Computed values

Calculations on an isolated Sn atom adsorbed at the B-type ledge of Pt(111) (triangular microfacet geometry) with RPBE (remark: the same calculation in r2SCAN+rVV10 missed its lab check on metal adatoms; the program warned about an electronic state) yield an adsorption energy at the step's foot, from the free atom (negative if bound) of -4.795 eV.